Formula	Case	Method	Remark	Result
two-atom system of uncharged He and Mn in free space	pair energy minus the sum of the isolated-atom energies, lowest state found	scalar-relativistic CCSD(T)	not checked against measurements	interaction energy at a separation of 0.05 Å 10026.7 eV; interaction energy at a separation of 0.07 Å 6346.4 eV; interaction energy at a separation of 0.1 Å 3756.1 eV; interaction energy at a separation of 0.125 Å 2650.2 eV; interaction energy at a separation of 0.15 Å 1966.8 eV; interaction energy at a separation of 0.2 Å 1180.5 eV
two-atom system of uncharged Mg and La in free space	pair energy minus the sum of the isolated-atom energies, lowest state found	scalar-relativistic Hartree-Fock	not checked against measurements	interaction energy at a separation of 1.2 Å 66.37 eV; interaction energy at a separation of 1.3 Å 48.84 eV; interaction energy at a separation of 1.4 Å 35.37 eV; interaction energy at a separation of 1.5 Å 25.54 eV; interaction energy at a separation of 1.6 Å 18.50 eV; interaction energy at a separation of 1.8 Å 10.02 eV
two-atom system of uncharged N and Fe in free space	pair energy minus the sum of the isolated-atom energies, lowest state found	scalar-relativistic r2SCAN	not checked against measurements	interaction energy at a separation of 0.4 Å 746.3 eV; interaction energy at a separation of 0.45 Å 537.7 eV; interaction energy at a separation of 0.5 Å 385.7 eV; interaction energy at a separation of 0.6 Å 195.1 eV; interaction energy at a separation of 0.7 Å 100.6 eV; interaction energy at a separation of 0.8 Å 53.15 eV
two-atom system of uncharged K and Mn in free space	pair energy minus the sum of the isolated-atom energies, lowest state found	scalar-relativistic ωB97M-V	not checked against measurements	interaction energy at a separation of 0.2 Å 9061.7 eV; interaction energy at a separation of 0.25 Å 5671.0 eV; interaction energy at a separation of 0.3 Å 3704.6 eV; interaction energy at a separation of 0.35 Å 2492.3 eV; interaction energy at a separation of 0.4 Å 1731.9 eV; interaction energy at a separation of 0.45 Å 1247.3 eV
two-atom system of uncharged Si and Os in free space	pair energy minus the sum of the isolated-atom energies, lowest state found	scalar-relativistic MP2	not checked against measurements	interaction energy at a separation of 0.25 Å 9922.1 eV; interaction energy at a separation of 0.3 Å 6331.6 eV; interaction energy at a separation of 0.6 Å 831.7 eV; interaction energy at a separation of 0.7 Å 491.0 eV; interaction energy at a separation of 0.8 Å 301.8 eV
two-atom system of uncharged Cr and Te in free space	pair energy minus the sum of the isolated-atom energies, lowest state found	scalar-relativistic ωB97M-V	not checked against measurements	interaction energy at a separation of 1.3 Å 48.39 eV; interaction energy at a separation of 1.4 Å 31.74 eV; interaction energy at a separation of 1.5 Å 20.82 eV; interaction energy at a separation of 1.6 Å 13.06 eV; interaction energy at a separation of 1.8 Å 4.119 eV; interaction energy at a separation of 2 Å 0.039 eV
two-atom system of uncharged Zr and La in free space	pair energy minus the sum of the isolated-atom energies, lowest state found	scalar-relativistic r2SCAN	not checked against measurements	interaction energy at a separation of 0.8 Å 627.6 eV; interaction energy at a separation of 0.9 Å 399.4 eV; interaction energy at a separation of 1 Å 262.4 eV
two-atom system of uncharged Ar and Ru in free space	pair energy minus the sum of the isolated-atom energies, lowest state found	scalar-relativistic CCSD(T)	not checked against measurements; less sure, as one determinant describes the pair poorly	interaction energy at a separation of 2.2 Å 1.169 eV
pair of neutral Ca atoms in vacuum	pair energy minus the sum of the isolated-atom energies, lowest state found	scalar-relativistic Hartree-Fock	not checked against measurements	interaction energy at a separation of 0.2 Å 7793.1 eV; interaction energy at a separation of 0.25 Å 5016.2 eV; interaction energy at a separation of 0.3 Å 3313.2 eV; interaction energy at a separation of 0.35 Å 2273.7 eV; interaction energy at a separation of 0.4 Å 1621.7 eV; interaction energy at a separation of 0.45 Å 1187.3 eV
two-atom system of uncharged Na and As in free space	pair energy minus the sum of the isolated-atom energies, lowest state found	scalar-relativistic r2SCAN	not checked against measurements	interaction energy at a separation of 1.1 Å 38.03 eV; interaction energy at a separation of 1.2 Å 25.65 eV; interaction energy at a separation of 1.3 Å 17.82 eV; interaction energy at a separation of 1.4 Å 12.66 eV; interaction energy at a separation of 1.5 Å 9.153 eV; interaction energy at a separation of 1.6 Å 6.668 eV
an isolated pair of neutral Zn and Ta atoms	lowest electronic state found, relative to the separate atoms	scalar-relativistic ωB97M-V	not checked against measurements	interaction energy at a separation of 0.8 Å 430.7 eV; interaction energy at a separation of 0.9 Å 257.5 eV
two-atom system of uncharged Sc and Os in free space	pair energy minus the sum of the isolated-atom energies, lowest state found	scalar-relativistic PBE0	not checked against measurements; lacks spin-orbit coupling, which matters here	interaction energy at a separation of 1.6 Å 0.806 eV; interaction energy at a separation of 1.8 Å -2.516 eV; interaction energy at a separation of 2 Å -3.634 eV
two-atom system of uncharged Mn and Kr in free space	pair energy minus the sum of the isolated-atom energies, lowest state found	scalar-relativistic LDA	not checked against measurements	interaction energy at a separation of 1.2 Å 48.18 eV; interaction energy at a separation of 1.3 Å 31.76 eV; interaction energy at a separation of 1.4 Å 21.12 eV; interaction energy at a separation of 1.5 Å 14.05 eV; interaction energy at a separation of 1.6 Å 9.390 eV; interaction energy at a separation of 1.8 Å 4.303 eV
two-atom system of uncharged He and Ni in free space	pair energy minus the sum of the isolated-atom energies, lowest state found	scalar-relativistic Hartree-Fock	not checked against measurements	interaction energy at a separation of 0.25 Å 764.8 eV; interaction energy at a separation of 0.3 Å 492.4 eV; interaction energy at a separation of 0.35 Å 329.2 eV; interaction energy at a separation of 0.4 Å 228.0 eV; interaction energy at a separation of 0.45 Å 163.2 eV; interaction energy at a separation of 0.5 Å 120.2 eV
two-atom system of uncharged Na and Ga in free space	pair energy minus the sum of the isolated-atom energies, lowest state found	scalar-relativistic r2SCAN	not checked against measurements	interaction energy at a separation of 0.15 Å 11353.6 eV; interaction energy at a separation of 0.2 Å 6527.8 eV; interaction energy at a separation of 0.25 Å 4170.1 eV; interaction energy at a separation of 0.3 Å 2732.9 eV; interaction energy at a separation of 0.35 Å 1847.4 eV; interaction energy at a separation of 0.4 Å 1290.0 eV
two-atom system of uncharged Ar and Ag in free space	pair energy minus the sum of the isolated-atom energies, lowest state found	scalar-relativistic CCSD(T)	not checked against measurements	interaction energy at a separation of 1.3 Å 36.11 eV; interaction energy at a separation of 1.4 Å 24.29 eV; interaction energy at a separation of 1.5 Å 16.30 eV; interaction energy at a separation of 1.6 Å 10.92 eV; interaction energy at a separation of 1.8 Å 4.930 eV; interaction energy at a separation of 2 Å 2.289 eV
two-atom system of uncharged Cu and Nb in free space	pair energy minus the sum of the isolated-atom energies, lowest state found	scalar-relativistic ωB97M-V	not checked against measurements	interaction energy at a separation of 2.2 Å -1.352 eV
two-atom system of uncharged F and Pb in free space	pair energy minus the sum of the isolated-atom energies, lowest state found	scalar-relativistic Hartree-Fock	not checked against measurements	interaction energy at a separation of 0.25 Å 7166.3 eV; interaction energy at a separation of 0.3 Å 4618.1 eV; interaction energy at a separation of 0.35 Å 3120.1 eV; interaction energy at a separation of 0.4 Å 2192.4 eV; interaction energy at a separation of 0.45 Å 1581.5 eV; interaction energy at a separation of 0.5 Å 1159.4 eV
an isolated pair of neutral Sc and Ga atoms	lowest electronic state found, relative to the separate atoms	scalar-relativistic LDA	not checked against measurements	interaction energy at a separation of 1.8 Å 1.982 eV; interaction energy at a separation of 2 Å -0.210 eV; interaction energy at a separation of 2.2 Å -1.390 eV; interaction energy at a separation of 2.4 Å -1.911 eV
two-atom system of uncharged H and He in free space	pair energy minus the sum of the isolated-atom energies, lowest state found	scalar-relativistic PBE0	not checked against measurements	interaction energy at a separation of 0.6 Å 6.160 eV; interaction energy at a separation of 0.7 Å 4.462 eV; interaction energy at a separation of 0.8 Å 3.320 eV; interaction energy at a separation of 0.9 Å 2.497 eV; interaction energy at a separation of 1 Å 1.884 eV; interaction energy at a separation of 1.1 Å 1.420 eV
an isolated pair of neutral Ga and Hg atoms	lowest electronic state found, relative to the separate atoms	scalar-relativistic PBE0	not checked against measurements	interaction energy at a separation of 2.4 Å 0.013 eV; interaction energy at a separation of 2.6 Å -0.216 eV
two-atom system of uncharged Pd and Pb in free space	pair energy minus the sum of the isolated-atom energies, lowest state found	scalar-relativistic PBE0	not checked against measurements	interaction energy at a separation of 0.9 Å 498.5 eV; interaction energy at a separation of 1 Å 317.4 eV; interaction energy at a separation of 1.1 Å 205.5 eV
an isolated pair of neutral Ga and Pb atoms	lowest electronic state found, relative to the separate atoms	scalar-relativistic LDA	not checked against measurements	interaction energy at a separation of 0.35 Å 8792.8 eV; interaction energy at a separation of 0.4 Å 6056.0 eV; interaction energy at a separation of 0.45 Å 4284.5 eV; interaction energy at a separation of 0.5 Å 3063.2 eV; interaction energy at a separation of 0.6 Å 1616.3 eV; interaction energy at a separation of 0.7 Å 916.0 eV
an isolated pair of neutral Ca and Ge atoms	lowest electronic state found, relative to the separate atoms	scalar-relativistic r2SCAN	not checked against measurements	interaction energy at a separation of 0.2 Å 11710.5 eV; interaction energy at a separation of 0.25 Å 7136.8 eV; interaction energy at a separation of 0.3 Å 4617.1 eV; interaction energy at a separation of 0.35 Å 3158.1 eV; interaction energy at a separation of 0.4 Å 2263.0 eV; interaction energy at a separation of 0.45 Å 1647.6 eV
two-atom system of uncharged Ne and P in free space	pair energy minus the sum of the isolated-atom energies, lowest state found	scalar-relativistic PBE0	not checked against measurements	interaction energy at a separation of 0.8 Å 86.79 eV; interaction energy at a separation of 0.9 Å 51.80 eV; interaction energy at a separation of 1 Å 31.94 eV; interaction energy at a separation of 1.1 Å 20.41 eV; interaction energy at a separation of 1.2 Å 13.55 eV; interaction energy at a separation of 1.3 Å 9.362 eV
two-atom system of uncharged Mg and Xe in free space	pair energy minus the sum of the isolated-atom energies, lowest state found	scalar-relativistic Hartree-Fock	not checked against measurements	interaction energy at a separation of 1.8 Å 10.32 eV; interaction energy at a separation of 2 Å 5.883 eV; interaction energy at a separation of 2.2 Å 3.528 eV; interaction energy at a separation of 2.4 Å 2.235 eV; interaction energy at a separation of 2.6 Å 1.481 eV; interaction energy at a separation of 2.8 Å 1.009 eV
an isolated pair of neutral Ar and Tl atoms	lowest electronic state found, relative to the separate atoms	scalar-relativistic CCSD(T)	not checked against measurements	interaction energy at a separation of 0.45 Å 2819.4 eV; interaction energy at a separation of 0.5 Å 2057.3 eV; interaction energy at a separation of 0.6 Å 1173.7 eV; interaction energy at a separation of 0.7 Å 697.3 eV; interaction energy at a separation of 0.8 Å 422.9 eV; interaction energy at a separation of 0.9 Å 265.8 eV
an isolated pair of neutral Na and Xe atoms	lowest electronic state found, relative to the separate atoms	scalar-relativistic PBE0	not checked against measurements; the basis may hold a barely bound electron too tightly	interaction energy at a separation of 0.35 Å 2995.0 eV
two-atom system of uncharged As and Rb in free space	pair energy minus the sum of the isolated-atom energies, lowest state found	scalar-relativistic r2SCAN	not checked against measurements	interaction energy at a separation of 0.7 Å 612.3 eV; interaction energy at a separation of 0.8 Å 367.3 eV; interaction energy at a separation of 0.9 Å 233.8 eV; interaction energy at a separation of 1 Å 154.5 eV; interaction energy at a separation of 1.1 Å 103.7 eV; interaction energy at a separation of 1.2 Å 69.88 eV
an isolated pair of neutral V and Ta atoms	lowest electronic state found, relative to the separate atoms	scalar-relativistic MP2	not checked against measurements; lacks spin-orbit coupling, which matters here; less sure, as one determinant describes the pair poorly	interaction energy at a separation of 2 Å -0.803 eV
two-atom system of uncharged Mo and Ir in free space	pair energy minus the sum of the isolated-atom energies, lowest state found	scalar-relativistic PBE0	not checked against measurements; lacks spin-orbit coupling, which matters here	interaction energy at a separation of 1.1 Å 140.9 eV; interaction energy at a separation of 1.2 Å 84.19 eV; interaction energy at a separation of 1.3 Å 49.13 eV; interaction energy at a separation of 1.4 Å 27.53 eV; interaction energy at a separation of 1.5 Å 14.32 eV; interaction energy at a separation of 1.6 Å 6.360 eV
an isolated pair of neutral O atoms	lowest electronic state found, relative to the separate atoms	scalar-relativistic r2SCAN	not checked against measurements	interaction energy at a separation of 0.3 Å 686.6 eV; interaction energy at a separation of 0.35 Å 479.5 eV; interaction energy at a separation of 0.4 Å 334.8 eV; interaction energy at a separation of 0.45 Å 233.7 eV; interaction energy at a separation of 0.5 Å 163.5 eV; interaction energy at a separation of 0.6 Å 79.38 eV